compound  theory  remark  segregation energy relative to the same defect in bulk NiAl (negative = favourable) [eV]
transport of a substitutional Zn atom with an accompanying vacancy on the Ni sublattice along the Σ3 (112)[11̄0] symmetric tilt grain boundary of CsCl-prototype NiAl  DFT (PBEsol)  not checked against measurements  -0.47